tetragonal Li1 Rb1 Te1 [P4/nmm] / PET-OMat-S (machine-learned potential) (remark: without LO-TO splitting) / top zone-centre optical mode 306 1/cm